trigonal In₂Ag₃Au₃ (No. 156) by PBEsol (remark: doubtful) → D(E) averaged from about 0.2 eV below to about 0.2 eV above E_F 0.338 states/eV per atom
Ag₄Au, (10-11)-oriented film, ~10 Å thick ({733} of the parent cubic lattice), outermost Ag replaced by Cu by r2SCAN → D(E) averaged from about 0.2 eV below to about 0.2 eV above E_F 0.244 states/eV per atom
hexagonal Al₄MgSr (No. 191), (10-10) surface, 16.1 Å thick film by LDA → D(E) averaged from about 0.2 eV below to about 0.2 eV above E_F 0.636 states/eV per atom
orthorhombic Ru₅Nb₂Ta (No. 55), (100) surface, 13.5 Å thick film by r2SCAN+SOC → D(E) averaged from about 0.2 eV below to about 0.2 eV above E_F 0.614 states/eV per atom
tetragonal Ag₄Au₄Pd (No. 139), (001) surface, 4.0 Å thick film by HSE06 (remark: doubtful: the k-mesh, or the interpolation on it, may be too coarse) → D(E) averaged from about 0.2 eV below to about 0.2 eV above E_F 0.282 states/eV per atom
tetragonal RhTa (No. 123) by PBEsol → D(E) averaged from about 0.2 eV below to about 0.2 eV above E_F 0.737 states/eV per atom, average electron speed at the Fermi level 6.317 10⁵ m/s, Hill shear modulus 93.75 GPa, VRH Young's modulus 251.2 GPa, elastic stiffness c11 430.1 GPa, elastic stiffness c12 147.3 GPa
monoclinic InMg₆Ba₂ (No. 12), (100) surface, 15.9 Å thick film by r2SCAN+D3(BJ) (remark: doubtful) → D(E) averaged from about 0.2 eV below to about 0.2 eV above E_F 0.552 states/eV per atom
NiS2, (100) film, about 9 Å thick, with Se for the outermost S by SOGGA → D(E) averaged from about 0.2 eV below to about 0.2 eV above E_F 0.676 states/eV per atom
Ca2Ni (Cmcm), (001) surface, 9.9 Å film by r2SCAN → D(E) averaged from about 0.2 eV below to about 0.2 eV above E_F 0.720 states/eV per atom
InZrSc, (100)-oriented film, ≈8 Å thick, In → Pb substitution at the outermost In sites by HISS+SOC (remark: doubtful) → D(E) averaged from about 0.2 eV below to about 0.2 eV above E_F 0.717 states/eV per atom
tetragonal MoW₈ (No. 139), (110) surface, 20.0 Å thick film by rev-vdW-DF2 → D(E) averaged from about 0.2 eV below to about 0.2 eV above E_F 0.586 states/eV per atom
rhombohedral NbHf₃N₄ (No. 166) by HISS → D(E) averaged from about 0.2 eV below to about 0.2 eV above E_F 0.286 states/eV per atom
tetragonal Ir₂ZrCa (No. 123), (110) surface, 6.8 Å thick film by PBEsol → D(E) averaged from about 0.2 eV below to about 0.2 eV above E_F 0.672 states/eV per atom
monoclinic Sn₅Se₅S (No. 12), (010) surface, 8.7 Å thick film by WC → D(E) averaged from about 0.2 eV below to about 0.2 eV above E_F 0.395 states/eV per atom
Hf3NiGe2 (Pnma), (001) surface, 10.2 Å film by HSE06 → D(E) averaged from about 0.2 eV below to about 0.2 eV above E_F 0.417 states/eV per atom
tetragonal La₄Mg₃Ge (No. 123), (110) surface, 13.9 Å thick film by HSE12s → D(E) averaged from about 0.2 eV below to about 0.2 eV above E_F 0.773 states/eV per atom
InBiO2 (P63/mmc), (10-10) surface, 14.5 Å film by r2SCAN+D3(BJ) → D(E) averaged from about 0.2 eV below to about 0.2 eV above E_F 0.151 states/eV per atom
Mg4NiAu2 (R-3m), (10-10) surface, 6.4 Å film by HSEsol → D(E) averaged from about 0.2 eV below to about 0.2 eV above E_F 0.341 states/eV per atom
Hf3Au2CuAl3 (P-62m), (10-10) surface, 5.8 Å film by optPBE-vdW → D(E) averaged from about 0.2 eV below to about 0.2 eV above E_F 0.907 states/eV per atom
cubic In₂Ni₆C (No. 225), (111) surface, 17.3 Å thick film by HSE06 → D(E) averaged from about 0.2 eV below to about 0.2 eV above E_F 0.424 states/eV per atom
trigonal PdCo (No. 164), (10-10) surface, 6.8 Å thick film by r2SCAN → D(E) averaged from about 0.2 eV below to about 0.2 eV above E_F 1.042 states/eV per atom, spin polarization near E_F -57.70 %, maximum atom-resolved spin moment 2.150 μ_B
monoclinic Ta₂PtS₆ (No. 12) by rev-vdW-DF2 → D(E) averaged from about 0.2 eV below to about 0.2 eV above E_F 0.137 states/eV per atom
tetragonal Zn₅Hf₄Sc (No. 123), (101) surface, 9.6 Å thick film by PBEsol → D(E) averaged from about 0.2 eV below to about 0.2 eV above E_F 0.979 states/eV per atom
tetragonal Ru₃W (No. 139) by optB86b-vdW → D(E) averaged from about 0.2 eV below to about 0.2 eV above E_F 0.865 states/eV per atom, average electron speed at the Fermi level 4.894 10⁵ m/s
KZrTe2, (11-20) film, about 8 Å thick (on the ordered crystal's own axes), with Cs for the outermost K by HSE06 → D(E) averaged from about 0.2 eV below to about 0.2 eV above E_F 0.381 states/eV per atom
tetragonal Co₄Mn (No. 87), (110) surface, 7.7 Å thick film by BEEF-vdW → D(E) averaged from about 0.2 eV below to about 0.2 eV above E_F 1.206 states/eV per atom, spin polarization near E_F -67.93 %, maximum atom-resolved spin moment 3.245 μ_B
AlRh₂Nb, (110)-oriented film, ≈8 Å thick, Al → Cd substitution at the outermost Al sites by BEEF-vdW (remark: doubtful) → D(E) averaged from about 0.2 eV below to about 0.2 eV above E_F 0.720 states/eV per atom
InAg₂Ca, (10-10)-oriented film, roughly 8 angstroms thick, using the ordered phase's crystallographic axes, outermost silver atoms replaced by copper by PBEsol → D(E) averaged from about 0.2 eV below to about 0.2 eV above E_F 0.480 states/eV per atom
monoclinic WLuO₄ (No. 13), (010) surface, 11.0 Å thick film by r2SCAN → D(E) averaged from about 0.2 eV below to about 0.2 eV above E_F 0.476 states/eV per atom
B2 AlOs by HSEsol → D(E) averaged from about 0.2 eV below to about 0.2 eV above E_F 0.559 states/eV per atom, average electron speed at the Fermi level 8.039 10⁵ m/s
rhombohedral Al₄Rh₃ (No. 166), (10-11) surface, 10.7 Å thick film by r2SCAN+D3(BJ)-ATM → D(E) averaged from about 0.2 eV below to about 0.2 eV above E_F 0.456 states/eV per atom
tetragonal Ga₂PtZr₂ (No. 127), (100) surface, 13.0 Å thick film by PBEsol → D(E) averaged from about 0.2 eV below to about 0.2 eV above E_F 0.678 states/eV per atom